Simulation summary

## amorphous oxide of Ga and Zn in the atomic ratio 5:1, Ga atom (bonded to 4 O; 3.75 Å from the defect) at an O vacancy holding two H (charge +2; as one H on metal and a hydroxyl; the missing O was bonded to 3 Ga; nearest metals Ga at 1.8 Å, Ga at 1.8 Å, Ga at 2.5 Å, Ga at 3.3 Å and Ga at 3.4 Å)
r²SCAN results
remark: such values missed their lab check; a learned potential made the glass
quadrupole coupling C_Q of ⁷¹Ga: 13.2 MHz
field-gradient asymmetry η: 0.89

## amorphous-phase Ga$_{2}$O$_{3}$, Ga atom (with a share of the trapped electrons; neighbours O at 1.95, 1.97 and 2.05 Å; nearest metal Ga at 2.46 Å; 1.43 Å from the defect) at an O vacancy (charge 0; the missing O was bonded to 3 Ga; nearest metals Ga at 1.4 Å, Ga at 1.5 Å, Ga at 2.8 Å, Ga at 3.2 Å and Ga at 3.3 Å)
HSE06 on r2SCAN geometries results
remark: such values missed their lab check; a learned potential made the glass
quadrupole coupling C_Q of ⁷¹Ga: 34.1 MHz
field-gradient asymmetry η: 0.75

## amorphous oxide of Ga and Zn in the atomic ratio 1:2, Ga atom (bonded to 4 O; 3.66 Å from the defect) (the lower in coupling of 2 such) at interstitial H (charge -1; as H on metal; nearest metals Ga at 1.6 Å, Ga at 2.4 Å, Zn at 3.0 Å, Zn at 3.2 Å and Zn at 3.3 Å)
HSE06 on r2SCAN geometries results
remark: such values missed their lab check; a learned potential made the glass; usually not the lowest form at this charge; includes a lasting rearrangement of the glass
quadrupole coupling C_Q of ⁷¹Ga: -7.3 MHz

## amorphous oxide of Ga and Zn in the atomic ratio 2:1, Ga atom (bonded to 5 O at 1.87 to 1.95 Å), defect-free, melt-quenched sample 5
r2SCAN with semicore states results
remark: such values missed their lab check; a learned potential made the glass; the sign means little, as η is near 1
quadrupole coupling C_Q of ⁷¹Ga: -12.2 MHz

## non-crystalline In–Ga–Zn oxide with [In]:[Ga]:[Zn] = 5:1:6, Ga atom (bonded to 5 O; to 4 O without the defect; 2.53 Å from the defect) at interstitial H (charge -1; as a hydroxyl; nearest metals Ga at 2.4 Å, In at 2.5 Å, Ga at 2.5 Å, Zn at 2.6 Å and Zn at 2.6 Å)
r²SCAN results
remark: such values missed their lab check; a learned potential made the glass; it may ionize in a larger cell; metals trap two of the electrons, and in HSE06 such forms are almost never as stable as charge +1; includes a lasting rearrangement of the glass
quadrupole coupling C_Q of ⁷¹Ga: -18.3 MHz
field-gradient asymmetry η: 0.63

## amorphous In-Ga-Zn oxide (In:Ga:Zn = 1:3:6), Ga atom (bonded to 4 O; 2.89 Å from the defect) at interstitial H (charge -1; as H on metal; nearest metals Zn at 1.6 Å, Zn at 1.9 Å, Zn at 2.7 Å, Ga at 2.9 Å and Zn at 3.3 Å)
r²SCAN results
remark: such values missed their lab check; a learned potential made the glass; usually not the lowest form at this charge; includes a lasting rearrangement of the glass
quadrupole coupling C_Q of ⁷¹Ga: 16.6 MHz
field-gradient asymmetry η: 0.43

## non-crystalline In–Ga–Zn oxide with [In]:[Ga]:[Zn] = 2:3:1, Ga atom (bonded to 4 O at 1.82 to 1.85 Å), defect-free, melt-quenched sample 5
LAK on r2SCAN geometries results
remark: such values missed their lab check; a learned potential made the glass
quadrupole coupling C_Q of ⁷¹Ga: 10.8 MHz

## amorphous oxide of Ga and Zn in the atomic ratio 1:1, Ga atom (bonded to 4 O; 3.85 Å from the defect) at interstitial H (charge -1; as a hydroxyl; nearest metals Zn at 2.2 Å, Ga at 2.5 Å, Zn at 2.5 Å, Zn at 2.7 Å and Ga at 3.0 Å)
HSE06 on r2SCAN geometries results
remark: such values missed their lab check; a learned potential made the glass; metals trap two of the electrons
quadrupole coupling C_Q of ⁷¹Ga: -14.8 MHz

## amorphous oxide of In and Ga in the atomic ratio 1:1, Ga atom (with a share of the trapped electrons; neighbours O at 1.89, 1.91, 2.06 and 2.08 Å; nearest metal In at 2.75 Å; 1.75 Å from the defect) at an O vacancy (charge 0; the missing O was bonded to 1 In and 2 Ga; nearest metals In at 1.5 Å, Ga at 1.8 Å, Ga at 2.5 Å, Ga at 3.0 Å and Ga at 3.6 Å)
LAK on r2SCAN geometries results
remark: such values missed their lab check; a learned potential made the glass; the sign means little, as η is near 1
quadrupole coupling C_Q of ⁷¹Ga: -21.8 MHz
field-gradient asymmetry η: 0.95

## non-crystalline In–Ga–Zn oxide with [In]:[Ga]:[Zn] = 1:4:1, Ga atom (neighbours O at 1.84, 1.85, 1.90, 1.94 and 2.03 Å; nearest metal Zn at 2.98 Å; 2.53 Å from the defect) at interstitial H (charge +1; as a hydroxyl; nearest metals Zn at 2.4 Å, Ga at 2.5 Å, Ga at 2.5 Å, In at 2.7 Å and In at 2.8 Å)
HSE06 on r2SCAN geometries results
remark: such values missed their lab check; a learned potential made the glass
quadrupole coupling C_Q of ⁷¹Ga: 17.3 MHz
field-gradient asymmetry η: 0.21

## amorphous In-Ga-Zn oxide (In:Ga:Zn = 2:1:1), Ga atom (bonded to 4 O; to 5 O without the defect; 2.17 Å from the defect) at an O vacancy (charge +2; the missing O was bonded to 1 In, 2 Ga and 1 Zn; nearest metals In at 1.9 Å, Ga at 2.2 Å, Zn at 2.2 Å, Ga at 2.3 Å and Zn at 2.9 Å)
r²SCAN results
remark: such values missed their lab check; a learned potential made the glass
quadrupole coupling C_Q of ⁷¹Ga: -10.1 MHz
field-gradient asymmetry η: 0.65

## non-crystalline In–Ga–Zn oxide with [In]:[Ga]:[Zn] = 3:2:1, Ga atom (neighbours O at 1.85, 1.91, 2.04 and 2.09 Å; H at 1.62 Å; nearest metal In at 3.07 Å; 1.62 Å from the defect) at an O vacancy holding one H (charge -1; as H on metal; the missing O was bonded to 2 In and 1 Ga; nearest metals Ga at 1.9 Å, In at 2.3 Å, In at 2.3 Å, In at 3.3 Å and In at 3.5 Å)
LAK on r2SCAN geometries results
remark: such values missed their lab check; a learned potential made the glass; it may ionize in a larger cell; metals trap two of the electrons, and in HSE06 such forms are almost never as stable as charge +1
quadrupole coupling C_Q of ⁷¹Ga: -27.9 MHz
field-gradient asymmetry η: 0.25

## amorphous oxide of In and Ga in the atomic ratio 2:1, Ga atom (bonded to 4 O at 1.79 to 1.95 Å), defect-free, melt-quenched sample 7
LAK on r2SCAN geometries results
remark: such values missed their lab check; a learned potential made the glass
quadrupole coupling C_Q of ⁷¹Ga: 24.8 MHz

## amorphous oxide of In and Ga in the atomic ratio 1:5, Ga atom (bonded to 4 O; 2.22 Å from the defect) at interstitial H (charge -1; as a hydroxyl; nearest metals Ga at 2.2 Å, In at 2.6 Å, Ga at 2.8 Å, Ga at 2.8 Å and Ga at 3.1 Å)
LAK on r2SCAN geometries results
remark: such values missed their lab check; a learned potential made the glass; metals trap two of the electrons, and in HSE06 such forms are almost never as stable as charge +1; includes a lasting rearrangement of the glass
quadrupole coupling C_Q of ⁷¹Ga: -14.5 MHz

## non-crystalline In–Ga–Zn oxide with [In]:[Ga]:[Zn] = 2:1:2, Ga atom (bonded to 5 O; 3.64 Å from the defect) at interstitial H (charge -1; as H on metal; nearest metals Zn at 1.6 Å, In at 1.9 Å, Ga at 3.4 Å, Zn at 3.5 Å and Zn at 3.5 Å)
r²SCAN results
remark: such values missed their lab check; a learned potential made the glass; usually not the lowest form at this charge
quadrupole coupling C_Q of ⁷¹Ga: -23.4 MHz
field-gradient asymmetry η: 0.73

## amorphous oxide of In and Ga in the atomic ratio 1:2, Ga atom (bonded to 4 O; 3.13 Å from the defect) at an O vacancy holding two H (charge 0; as two H on metals; the missing O was bonded to 1 In and 2 Ga; nearest metals Ga at 2.0 Å, Ga at 2.2 Å, In at 2.3 Å, Ga at 2.8 Å and Ga at 3.5 Å)
r²SCAN results
remark: such values missed their lab check; a learned potential made the glass
quadrupole coupling C_Q of ⁷¹Ga: 25.7 MHz
field-gradient asymmetry η: 0.45

## non-crystalline In–Ga–Zn oxide with [In]:[Ga]:[Zn] = 1:2:1, Ga atom (bonded to 4 O at 1.82 to 1.89 Å) (the highest in coupling of 3 such), defect-free, melt-quenched sample 6
LAK on r2SCAN geometries results
remark: such values missed their lab check; a learned potential made the glass
quadrupole coupling C_Q of ⁷¹Ga: 24.2 MHz

## non-crystalline In–Ga–Zn oxide with [In]:[Ga]:[Zn] = 1:1:2, Ga atom (bonded to 4 O; 3.52 Å from the defect) at interstitial H (charge -1; as H on metal; nearest metals Zn at 1.8 Å, Zn at 1.8 Å, Zn at 2.5 Å, Zn at 2.7 Å and In at 3.0 Å)
LAK on r2SCAN geometries results
remark: such values missed their lab check; a learned potential made the glass; usually not the lowest form at this charge
quadrupole coupling C_Q of ⁷¹Ga: -11.4 MHz

## amorphous In-Ga-Zn oxide (In:Ga:Zn = 1:3:2), Ga atom (bonded to 4 O; 3.13 Å from the defect) at interstitial H (charge +1; as a hydroxyl; nearest metals Ga at 2.3 Å, Ga at 2.4 Å, Zn at 2.5 Å, Zn at 2.9 Å and Ga at 3.1 Å)
LAK on r2SCAN geometries results
remark: such values missed their lab check; a learned potential made the glass; includes a lasting rearrangement of the glass
quadrupole coupling C_Q of ⁷¹Ga: -18.7 MHz

## non-crystalline In–Ga–Zn oxide with [In]:[Ga]:[Zn] = 2:1:3, Ga atom (bonded to 4 O; 3.29 Å from the defect) at an O vacancy (charge +2; the missing O was bonded to 1 Ga and 2 Zn; nearest metals Zn at 2.0 Å, Ga at 2.4 Å, Zn at 2.7 Å, Zn at 2.8 Å and Ga at 3.3 Å)
LAK on r2SCAN geometries results
remark: such values missed their lab check; a learned potential made the glass; includes a lasting rearrangement of the glass
quadrupole coupling C_Q of ⁷¹Ga: 9.2 MHz

## non-crystalline In–Ga–Zn oxide with [In]:[Ga]:[Zn] = 10:1:1, Ga atom (with a share of the trapped electrons; neighbours O at 1.89, 1.89 and 1.94 Å; nearest metal In at 2.81 Å; 1.58 Å from the defect) at an O vacancy with one H 2.5 Å away (charge -1; as H on metal; the missing O was bonded to 3 In and 1 Ga; the metals nearest to the vacant site are Ga at 1.6 Å, In at 2.1 Å, In at 2.2 Å, In at 2.4 Å and In at 3.6 Å)
r²SCAN results
remark: such values missed their lab check; a learned potential made the glass; the structure isn't a minimum in HSE06; metals trap two of the electrons, and in HSE06 such forms are almost never as stable as charge +1; the sign means little, as η is near 1
quadrupole coupling C_Q of ⁷¹Ga: -16.4 MHz
field-gradient asymmetry η: 0.93

## non-crystalline In–Ga–Zn oxide with [In]:[Ga]:[Zn] = 3:1:2, Ga atom (neighbours O at 1.80, 1.89 and 1.90 Å; H at 1.60 Å; nearest metal Zn at 3.05 Å; 1.6 Å from the defect) at an O vacancy holding one H (charge -1; as H on metal; the missing O was bonded to 3 In and 1 Ga; nearest metals In at 2.0 Å, Ga at 2.1 Å, In at 2.2 Å, In at 2.2 Å and Zn at 3.3 Å)
HSE06 on r2SCAN geometries results
remark: such values missed their lab check; a learned potential made the glass; it may ionize in a larger cell; metals trap two of the electrons, and in HSE06 such forms are almost never as stable as charge +1
quadrupole coupling C_Q of ⁷¹Ga: 27.2 MHz
field-gradient asymmetry η: 0.72

## reduced-density amorphous InGaZnO$_{4}$ (ρ = 5.53 g cm⁻³), Ga atom (bonded to 4 O; 2.80 Å from the defect) at interstitial H (charge +1; as a hydroxyl; nearest metals Zn at 2.4 Å, Ga at 2.7 Å, Zn at 2.8 Å, Ga at 2.8 Å and Zn at 2.9 Å)
HSE06 on r2SCAN geometries results
remark: such values missed their lab check; a learned potential made the glass; the sign means little, as η is near 1
quadrupole coupling C_Q of ⁷¹Ga: 16.0 MHz

## non-crystalline In–Ga–Zn oxide with [In]:[Ga]:[Zn] = 1:1:4, Ga atom (bonded to 4 O; 3.72 Å from the defect) at an O vacancy holding one H (charge +1; as H on metal; the missing O was bonded to 1 Ga and 2 Zn; nearest metals Ga at 1.8 Å, Zn at 2.1 Å, Zn at 2.8 Å, Zn at 3.2 Å and Zn at 3.3 Å)
r²SCAN results
remark: such values missed their lab check; a learned potential made the glass
quadrupole coupling C_Q of ⁷¹Ga: 19.9 MHz
field-gradient asymmetry η: 0.50